DFT results

According to r2SCAN shifted to the HSE06 gap, trigonal BaCu2Se2 (barium copper selenide) [P-3m1] has a n∞ of 2.82, an ε_inf of 7.97, a 589 nm refractive index of 3.29, a Δn(λ → ∞) of 0.099, a Δn(589 nm) of 0.281 and an optical absorption edge at 1 μm⁻¹ (direct transitions only) of 1.68 eV.
According to r2SCAN+U+rVV10 shifted to the HSE06 gap, NiBrCl2 [P-1] has a n∞ of 1.90, an ε_inf of 3.59, a 589 nm refractive index of 1.98, a Δn(λ → ∞) of 0.263, a Δn(589 nm) of 0.340 and an optical absorption edge at 1 μm⁻¹ (direct transitions only) of 2.31 eV.
At the r2SCAN shifted to the HSE06 gap level, Tb3WO6(BO3) [P63] shows a n∞ of 2.01, an ε_inf of 4.05, a 589 nm refractive index of 2.05, a Δn(λ → ∞) of 0.038, a Δn(589 nm) of 0.044 and an Abbe number of 37.
In the lab, GaO(OH) (orthorhombic, Pnma) shows a refractive index of 1.84. According to r2SCAN shifted to the HSE06 gap, β-gallium oxyhydroxide has a n∞ of 1.84, an ε_inf of 3.37, a 589 nm refractive index of 1.86, a Δn(λ → ∞) of 0.012, a Δn(589 nm) of 0.012 and an Abbe number of 58.
According to r2SCAN+U+rVV10 shifted to the HSE06 gap, monoclinic Ni2TeO3Cl2 [P21/m] has a n∞ of 2.02, an ε_inf of 4.07, a 589 nm refractive index of 2.08, a Δn(λ → ∞) of 0.142, a Δn(589 nm) of 0.164 and an Abbe number of 25.
According to r2SCAN+rVV10 shifted to the HSE06 gap, rhombohedral Y3Ag3ZrTe8 (yttrium silver zirconium telluride) [R-3m] has a n∞ of 3.18, an ε_inf of 10.1, a 589 nm refractive index of 3.78, a Δn(λ → ∞) of 0.162, a Δn(589 nm) of 0.145 and an optical absorption edge at 1 μm⁻¹ (direct transitions only) of 1.36 eV.
According to r2SCAN shifted to the HSE06 gap, orthorhombic cesium pertechnetate (CsTcO4) [Pnma] has a n∞ of 1.87, an ε_inf of 3.49, a 589 nm refractive index of 1.92, a Δn(λ → ∞) of 0.006, a Δn(589 nm) of 0.007 and an Abbe number of 24.
At the r2SCAN shifted to the HSE06 gap level, cubic AgGaCr4S8 (silver gallium chromium sulfide) [F-43m] shows a n∞ of 2.93, an ε_inf of 8.56, a 589 nm refractive index of 3.43, an optical absorption edge at 1 μm⁻¹ (direct transitions only) of 1.93 eV, a calculated excess of the optical onset over the energy gap of 0.13 eV and an optical absorption edge at 10 μm⁻¹ (direct transitions only) of 2.50 eV.
At the r2SCAN+rVV10 shifted to the HSE06 gap level, monoclinic Rb3Nd2PmS6 (rubidium neodymium promethium sulfide) [C2/m] shows a n∞ of 2.16, an ε_inf of 4.66, a 589 nm refractive index of 2.27, a Δn(λ → ∞) of 0.105, a Δn(589 nm) of 0.133 and an Abbe number of 14.
At the r2SCAN shifted to the HSE06 gap level, Li5H4F [R-3m] shows a n∞ of 1.78, an ε_inf of 3.16, a 589 nm refractive index of 1.83, a Δn(λ → ∞) of 0.031, a Δn(589 nm) of 0.038 and an Abbe number of 21.
According to r2SCAN+U shifted to the HSE06 gap, A-site-ordered perovskite Fe4Cu3YO12 has a n∞ of 2.83, an ε_inf of 7.99, a 589 nm refractive index of 4.03, an optical absorption edge at 1 μm⁻¹ (direct transitions only) of 2.07 eV, a calculated excess of the optical onset over the energy gap of 0.00 eV and an optical absorption edge at 10 μm⁻¹ (direct transitions only) of 2.20 eV.
At the r2SCAN+U shifted to the HSE06 gap level, triclinic MnYGeO5 [P-1] shows a n∞ of 1.96, an ε_inf of 3.85, a 589 nm refractive index of 2.01, a Δn(λ → ∞) of 0.152, a Δn(589 nm) of 0.181 and an Abbe number of 26.